Simulation summary

[r²SCAN+rVV10] Ag2AlTeSe4 (space group P1, #1): width of the hyperbolic region = 0.11 eV, average interband ε₂ between 800 and 2500 nm = 6.5
[r2SCAN] Ta2Co2RuIrZn2 (space group P-4m2, #115): worst-axis resistivity scaling figure of merit ρ_0 × λ = 23.1 ×10⁻¹⁶ Ω m², charge-current spin polarization P_j = 6 %
[r2SCAN] Nb5Ga2As (space group I4/mcm, #140): main component V_zz of the EFG tensor at Ga = 4.06 ×10²¹ V/m², asymmetry parameter of the electric field gradient at Ga = 0.79, magnitude of C_Q(Ga) = 16.8 MHz, highest-frequency Ga NQR line = 9.22 MHz, main component V_zz of the EFG tensor at As = 5.35 ×10²¹ V/m², asymmetry parameter of the electric field gradient at As = 0.00
[r²SCAN+rVV10] C14H11Cl3N4O2 (space group P-1, #2): mean atoms-in-molecules (AIM) charge on C = 0.51 e, mean atoms-in-molecules (AIM) charge on H = 0.09 e, mean atoms-in-molecules (AIM) charge on O = -1.23 e, mean atoms-in-molecules (AIM) charge on N = -1.26 e, mean atoms-in-molecules (AIM) charge on Cl = -0.22 e
[r2SCAN] MgRuF6 (space group R-3): electron effective mass = 41.00 m₀
[r2SCAN] ScTa5Ru6 (space group Cmmm): Sc-3d N(E_F) per eV per Sc atom = 0.24, Ta-5d N(E_F) per eV per Ta atom = 0.88, Ru-4d N(E_F) per eV per Ru atom = 0.72
[r²SCAN+U+rVV10] Ti3SeBr4Cl3 (space group P3, #143): average volume per atom = 26 Å^3/atom
[r²SCAN+U] Cu2Fe3Nb(PO4)6 (space group P1): first-order pressure coefficient of the electronic gap = 13.9 meV/GPa, calculated volumetric deformation potential of the energy gap = -1.65 eV, relative change in magnetic moment per unit volumetric strain, (dM/M)/(dV/V) = 0.01, bulk modulus B = 119 GPa
[r2SCAN] ordered Ba0.625Sr0.125Ca0.25 (space group Cmcm, #63): nearest-neighbour Ca–Ca distance = 3.92 Å, nearest-neighbour Sr–Ca distance = 3.93 Å, nearest-neighbour Ba–Sr distance = 4.03 Å, nearest-neighbour Ba–Ca distance = 4.14 Å
[HSE06] Li2ZnN2H2 (space group Pbcn, #60): calculated energy gap = 3.2 eV
[r²SCAN shifted to the HSE06 gap] calcium thioaluminate (CaAl2S4) (space group Cccm, #66): refractive index n_a at 589 nm = 2.24, refractive index along the b axis at 589 nm = 2.17, c-axis refractive index at 589 nm = 2.17
[r²SCAN+rVV10] NaAcS2 (space group I4_1/amd, #141): n-type DOS effective mass = 1.4 m₀, electron effective density of states (Nc) at 300 K = 4.2e+19 per cm³, splitting between the lowest and second-lowest conduction bands = 0.00 eV, valence-band hole effective mass = 1.6 m₀, hole density-of-states effective mass = 4.3 m₀, valence band effective density of states N_v at 300 K = 2.3e+20 per cm³
[r2SCAN] Ni3InGa2 (space group P6/mmm, #191): real part of the dielectric constant at a wavelength of 633 nm = -9.1, ε″(633 nm) = 16
[r2SCAN] Sc3MnGa2 (space group Cmmm): volume-normalized absorption cross section of a small nanosphere in water (400–700 nm) = 15 μm²/μm³, volume-normalized absorption cross section of a small nanosphere in water (700–1350 nm) = 6.7 μm²/μm³
[r2SCAN] bismuth(III) oxide (Bi2O3) (space group Pbcn, #60): main component V_zz of the EFG tensor at Bi = -61.7 ×10²¹ V/m², asymmetry parameter of the electric field gradient at Bi = 0.27, magnitude of C_Q(Bi) = 629 MHz, highest-frequency Bi NQR line = 104 MHz
[r2SCAN] VCoRhZn (space group F-43m, #216): mean atoms-in-molecules (AIM) charge on V = 1.15 e, mean atoms-in-molecules (AIM) charge on Co = -0.24 e, mean atoms-in-molecules (AIM) charge on Rh = -1.09 e, mean atoms-in-molecules (AIM) charge on Zn = 0.17 e
[r2SCAN] Ba3In(BO3)3 (space group R-3): G-modulus = 41.0 GPa, elastic modulus = 106 GPa, negative ratio of transverse to axial strain = 0.30, theoretical density = 5.27 g cm⁻³, bulk modulus B = 85.3 GPa, universal anisotropy factor A_U = 0.41
[r2SCAN] Mg3Pt2 (space group P-3m1, #164): Im ε_inter at ħω = 3 eV = 8.3, Im ε_inter at ħω = 5 eV = 3.4
[r2SCAN] MgPtZn (space group P-62m, #189): nearest-neighbour Pt–Zn distance = 2.54 Å, nearest-neighbour Mg–Pt distance = 2.77 Å
[r2SCAN] α-ThSi2-type calcium disilicide: mean atoms-in-molecules (AIM) charge on Ca = 1.36 e, mean atoms-in-molecules (AIM) charge on Si = -0.68 e
[r²SCAN+rVV10] La4SiAsTe2 (space group P2/m, #10): Im ε_inter at ħω = 3 eV = 8.3, Im ε_inter at ħω = 5 eV = 8.9
[r2SCAN] Ni2RuInC (space group P4/mmm, #123): main component V_zz of the EFG tensor at C = -1.16 ×10²¹ V/m², asymmetry parameter of the electric field gradient at C = 0.00
[r2SCAN] Ni2PtGa (space group P4/mmm, #123): Drude plasma frequency = 4.09 eV, Fermi velocity v_F (rms) = 4.21 ×10⁵ m/s, product of electrical resistivity ρ and carrier mean free path λ = 13.6 ×10⁻¹⁶ Ω m², minimum plasma frequency = 3.62 eV, maximum Drude plasma frequency = 4.31 eV, resistivity–mean free path product along the best axis = 12.6 ×10⁻¹⁶ Ω m²
[r2SCAN] ScPS (space group Pnma, #62): Sc-3d N(E_F) per eV per Sc atom = 0.036, P-3p N(E_F) per eV per P atom = 0.041, S-3p N(E_F) per eV per S atom = 0.035